Calculated properties

Within TM, an ultrathin sheet of 3R-Lu2CCl2 (2-layer stack) is found to have a hole mass (harmonic mean over directions) of 0.741 m_e.

A neutral P antisite on the Li site (P_{Li}) in β-lithium iron phosphate (28 atoms/cell) was studied in vdW-DF-C09, where its theoretical widest gap near the Fermi level equals 0.249 eV and its theoretical gap between filled and empty levels equals 0.102 eV.

Within DFT (PBEsol), a neutral Ir vacancy in Ti2Ir2Sn (P4/mbm) (30-atom cell) is found to have a density of states within about 0.4 eV of the Fermi level of 0.565 states/eV per atom.

Within DFT (PBEsol), a Ru atom occupying a Ge lattice site (Ru_{Ge}) in dinickel germanide (P6_3/mmc) (on 1 of 12 sublattice sites) is found to have a lattice constant a of 3.987 Å, a lattice constant c of 4.995 Å, a mean distance from the doped site to its 11 nearest neighbours of 2.519 Å and a change in volume per atom of 0.360 %.

An In atom occupying a Zn lattice site (In_{Zn}) in Rb2CaZn2S4 (rubidium calcium zinc sulfide) (C2/m) (on 1 of 8 sublattice sites) was studied in DFT (PBEsol) (remark: doubtful: it relaxed to a cell whose proportions differ from the given one's by over 8%), where its net spin moment of the cell equals 0.750 μB and its largest spin moment on one atom equals 0.147 μB.

scheelite gadolinium niobate(101) (4.7-Å-thick slab) was studied in HSE06 hybrid DFT, where its net magnetic moment equals 1.17 μB per atom.

Within HSE06 hybrid DFT, the (110) surface of ZrPbO4 (I41md) (7.4 Å film) is found to have a surface energy of 1.05 J/m².

Within DFT (PBEsol), a Mg atom occupying an In lattice site (Mg_{In}) (site 2 of 2) in intermetallic PdIn (P6/mmm) (on 1 of 18 sublattice sites) (remark: doubtful) is found to have a substitution energy of -0.11 eV.

Within DFT (PBEsol), MgAuP (magnesium gold phosphide) (P3m1) is found to have a volume of 19.8 Å³ per atom.

Within r2SCAN meta-GGA, intermetallic PdSn5 (Fmmm) is found to have a lattice constant c of 13.77 Å.

Ti2VSn2S10 (titanium vanadium tin sulfide) (C2/m) was studied in rVV10, where its density of states within about 0.4 eV of the Fermi level equals 0.317 states/eV per atom, its spin polarisation near the Fermi level equals 52.12 % and its largest spin moment on one atom equals 0.952 μB.

Within r2SCAN meta-GGA, intermetallic Co4InAl3 (Pmmm) is found to have a lattice constant a of 2.898 Å, a lattice constant b of 4.107 Å, a lattice constant c of 8.191 Å, a density of 7.348 g/cm³, a mean distance to the nearest neighbour of 2.454 Å and a mean distance from In to its 8 nearest neighbours of 2.560 Å.

Within SCAN, Ti4Zr2NbHfAs4 (Amm2) (remark: doubtful: it includes the strain energy of another functional's geometry) is found to have a formation energy of -0.96 eV per atom.

BaCaLaN2 (P2/m) was studied in DFT-LDA (remark: doubtful: it includes the strain energy of another functional's geometry), where its energy of mixing from Ca2LaN2 and Ba2LaN2 in the R-3m structure equals 14.13 meV/atom.

The (100) surface of TaCoNi (I4mm) (6.2 Å film) was studied in EAM (force field), where its surface energy equals 2.22 J/m².

Within optB88-vdW, a neutral C vacancy (next to 2 Hf and 4 Ti) in Hf3Ti2C2N3 (Imm2) (50-atom cell) is found to have a density of states within about 0.4 eV of the Fermi level of 0.312 states/eV per atom.

A neutral Pt self-interstitial (Pt_{i}) in intermetallic La2Ir3PtSn4 (P-4m2) (30-atom host supercell, chemical potentials taken from the elemental phases) was studied in MS-PBEl (remark: doubtful: it includes the strain energy of another functional's geometry), where its formation energy equals 0.40 eV.

Within AM05, a neutral missing Sr atom (v_{Sr}) in intermetallic Ba8Sr2Ca (P-1) (33 atoms/cell) is found to have a density of states within about 0.4 eV of the Fermi level of 1.121 states/eV per atom.

A (001) slab of Pt8Te (platinum telluride) (I4/mmm) (5.9-Å-thick slab) was studied in r²SCAN+SOC (remark: doubtful: it includes the strain energy of another functional's geometry), where its surface energy equals 1.60 J/m².

A film with its surfaces parallel to the (10-10) planes of Nb6CN2 (ca. 9 Å thick, in the ordered crystal's own setting, outermost Nb sites occupied by Ta) was studied in DFT (PBEsol), where its mean distance to the nearest neighbour equals 2.096 Å, its height between the outermost atoms equals 7.667 Å and its distance from a replaced site to the nearest atom of the rest of the film equals 1.994 Å.

Within DFT (PBEsol), InB4Sb5 (Cm) is found to have a density of states within about 0.4 eV of the Fermi level of 0.150 states/eV per atom.

The (101) surface of Mo2Ni (I4/mcm) (7.4 Å film) was studied in DFT-LDA, where its density of states within about 0.2 eV of the Fermi level equals 1.145 states/eV per atom.

The (010) surface of FeCo2B (Pnma) (6.5 Å film) was studied in HSE06 hybrid DFT (remark: doubtful: it includes the strain energy of another functional's geometry), where its surface energy equals 2.33 J/m².

Within r2SCAN meta-GGA, InSO3H (P-1) (remark: doubtful) is found to have a hole mass (harmonic mean over directions) of 1.841 m_e.